DFT results

crystal & system & method & remark & energy of mixing from Sn3S2Se4 and Sn3S2Te4 as such sheets [meV/atom] \\
\hline
Sn3S2Te3Se & sheet & SCAN & doubtful: it includes the strain energy of another functional's geometry & -14.93 \\